Computed values

Calculations on Al on Ga's site next to F on N's site in wurtzite GaN (space group P63mc) (charge +1, spin 1/2, about Cs symmetry, nucleus: N with 4 Ga at 1.94 to 1.95 Å, 1.94 Å from the atom with the most spin, mean of 2 alike) with hybrid DFT (HSE06) (remark: this charge is never the stable one) yield a ¹⁴N A-tensor eigenvalue of smallest magnitude of 16.4 MHz, an intermediate-magnitude principal value of the ¹⁴N hyperfine tensor of 16.5 MHz, a largest-magnitude principal value of the ¹⁴N hyperfine tensor of 23.2 MHz and a core-polarization contribution to the ¹⁴N isotropic hyperfine coupling constant of -1.87 MHz. Calculations on a nearest-neighbor B$_\text{Si}$–N$_\text{O}$ pair in sinoite (Si$_2$N$_2$O) (charge +1, spin 1/2, about C1 symmetry, nucleus: N with 3 Si at 1.66 to 1.75 Å, 2.99 Å from the atom with the most spin) with hybrid DFT (HSE06) yield a ¹⁴N A-tensor eigenvalue of smallest magnitude of 0.53 MHz, an intermediate-magnitude principal value of the ¹⁴N hyperfine tensor of 0.66 MHz, a largest-magnitude principal value of the ¹⁴N hyperfine tensor of 3.17 MHz and a core-polarization contribution to the ¹⁴N isotropic hyperfine coupling constant of -0.72 MHz. With hybrid DFT (HSE06), we obtain for a nearest-neighbor N$_\text{O}$–Si$_\text{Ge}$ pair in rutile GeO$_2$ (charge 0, spin 1/2, about C2v symmetry, nucleus: N with 1 Si at 1.89 Å and 2 Ge at 1.93 Å, part of the defect and with the most spin) a ¹⁴N A-tensor eigenvalue of smallest magnitude of -7.73 MHz, an intermediate-magnitude principal value of the ¹⁴N hyperfine tensor of -8.84 MHz, a largest-magnitude principal value of the ¹⁴N hyperfine tensor of 118 MHz and a core-polarization contribution to the ¹⁴N isotropic hyperfine coupling constant of -43.0 MHz. With hybrid DFT (HSE06), we obtain for a nearest-neighbor N$_\text{O}$–N$_\text{O}$ pair in ordered Hf$_{0.5}$Zr$_{0.5}$O$_2$ (space group No. 7) (polar orthorhombic phase, Hf and Zr in alternate (001) planes, charge +1, spin 1/2, on the O site with 1 Hf and 2 Zr at a mean 2.11 Å and the O site with 1 Hf and 2 Zr at a mean 2.11 Å, about C1 symmetry, nucleus: N with 1 N at 1.36 Å, 2 Zr at 2.19 to 2.20 Å and 2 Hf at 2.34 to 2.90 Å, part of the defect, 1.36 Å from the atom with the most spin) a ¹⁴N A-tensor eigenvalue of smallest magnitude of -9.47 MHz, an intermediate-magnitude principal value of the ¹⁴N hyperfine tensor of -10.5 MHz, a largest-magnitude principal value of the ¹⁴N hyperfine tensor of 34.9 MHz and a core-polarization contribution to the ¹⁴N isotropic hyperfine coupling constant of -14.6 MHz.